Calculated properties

According to transition-state theory on rev-vdW-DF2//r2SCAN+rVV10, the reaction RuO4 → RuO4* (in which the surface's Si-N bond parts) at a full inhibitor layer of trichloro(propyl)silane (bound by Si(nPr)Cl3 + H* → SiC3H7Cl2* + HCl; 2.6 per nm²), less one molecule per cell, on a-Si<sub>3</sub>N<sub>4</sub> with 4.3 NH<sub>2</sub>/nm² and 4.3 NH/nm² (A = 1.16 nm², P = 10 Pa) (remark: not checked against measurements; a structure isn't fully relaxed; from a constrained structure, not a true saddle; its edge-sharing tetrahedra may be unusually reactive; its electronic state is in doubt; one patch of a glass that a learned potential made; the slab has a lower form; with estimated vibrations) has a lg(k/s⁻¹) for the reaction starting from the adsorbed state, 250 °C of -21.9.
At the transition-state theory on optB88-vdW//r2SCAN+rVV10 level, the reaction MoCl5 → MoCl5* (between the inhibitors) at a full inhibitor layer of butylamine (bound by BuNH2 → C4H10N* + ½ H2; 5.9 per nm²) on clean Mo(110) (A = 1.54 nm², P = 10 Pa) (remark: not checked against measurements; each molecule is taken to wait as the bound ion; from a constrained structure, not a true saddle; the adsorbed precursor is ionized, so this holds only at about one per cell; the inhibitors move aside, over an unknown barrier; the top may be a constrained point on the way into the layer; with estimated vibrations) shows a lg(k/s⁻¹) for the reaction starting from the adsorbed state, 400 °C of -6.6.
At the transition-state theory on rev-vdW-DF2//r2SCAN+rVV10 level, the reaction Ru(C6H6)(chd·H)* + H2 → RuH(C6H6)* + chd·H2 on methylated amorphous SiO2 (a model of SiOCH), with 2.8 Si-CH3 and 1.4 OH per nm², carrying the product of O-H* + Ru(C6H6)(chd) → O-Ru(C6H6)(chd·H)* (A = 1.45 nm², P = 10 Pa) (remark: not checked against measurements; a lower path may exist; an unconfirmed saddle; one patch of a glass that a learned potential made; the saddle may be that of another motion; the slab may have a lower form; with estimated vibrations) shows a lg(k/s⁻¹) for the reaction starting from the adsorbed state, 250 °C of -1.1.
At the transition-state theory on ωB97M-V//r2SCAN+rVV10 level, the reaction Hf(NMe2)4 → HfC8H24N4(H)* (in which the surface's O-H bond parts, with what it took from the surface in brackets; Hf(NMe2)4 = tetrakis(dimethylamido)hafnium) at a full inhibitor layer of trichloro(propyl)silane (bound by Si(nPr)Cl3 + H* → SiC3H7Cl2* + HCl; 2.5 per nm²), less one molecule per cell, on OH-terminated amorphous HfO<sub>2</sub> (6.7 OH nm⁻²) (A = 1.19 nm², P = 10 Pa) (remark: not checked against measurements; one patch of a glass that a learned potential made; with estimated vibrations) shows a lg(k/s⁻¹) for the reaction starting from the adsorbed state, 250 °C of 10.0.
At the transition-state theory on rev-vdW-DF2//r2SCAN+rVV10 level, the reaction MoF6 → MoF6* (between the inhibitors) at a full inhibitor layer of butylphosphonic acid (bound by BuPO3H2 → PC4H10O3* + ½ H2; 5.6 per nm²), less one molecule per cell, on bare TiN(100) surface (A = 1.78 nm², P = 10 Pa) (remark: not checked against measurements; from a constrained structure, not a true saddle; the adsorbed precursor is ionized, so this holds only at about one per cell; the top may be a constrained point on the way into the layer; with estimated vibrations) shows a lg(k/s⁻¹) for the reaction starting from the adsorbed state, 400 °C of 8.4.
At the transition-state theory on optB88-vdW//r2SCAN+rVV10 level, the reaction Ru(dmbd)(CO)3 → C9H9O3Ru* + H* (by C-H scission; Ru(dmbd)(CO)3 = tricarbonyl(2,3-dimethylbutadiene)ruthenium) at a full inhibitor layer of 3-hexyne (bound by hexyne → C6H9* + ½ H2; 3.2 per nm²) on bare Ru(0001) (1.57 nm² cell, gas at 10 Pa) (remark: not checked against measurements; the inhibitors move aside, over an unknown barrier; with estimated vibrations) shows a lg(k/s⁻¹) for the reaction starting from the adsorbed state, 250 °C of -7.9.
At the transition-state theory on rev-vdW-DF2//r2SCAN+rVV10 level, the reaction HfCp2Me2 → Hf(C5H5)2Me* + Me* (HfCp2Me2 = bis(cyclopentadienyl)dimethylhafnium) at a full inhibitor layer of acetic acid (bound by AcOH → C2H3O2* + ½ H2; 7.4 per nm²), less one molecule per cell, on clean W(110) (A = 1.48 nm², P = 10 Pa) (remark: not checked against measurements; from a constrained structure, not a true saddle; the inhibitors move aside, over an unknown barrier; with estimated vibrations) shows a lg(k/s⁻¹) for the reaction starting from the adsorbed state, 250 °C of -41.7.
According to transition-state theory on optB88-vdW//r2SCAN+rVV10, the reaction MoCl5 → MoCl4* + Cl* at a full inhibitor layer of butylphosphonic acid (bound by BuPO3H2 + OH* → PC4H10O3* + H2O; 5.4 per nm²) on OH-terminated amorphous Al<sub>2</sub>O<sub>3</sub> (7.2 OH nm⁻²) (A = 1.11 nm², P = 10 Pa) (remark: not checked against measurements; from a constrained structure, not a true saddle; one patch of a glass that a learned potential made; the reference layer relaxed to a lower form; the slab has a lower form; with estimated vibrations) has a lg(k/s⁻¹) for the reaction starting from the adsorbed state, 400 °C of -63.8.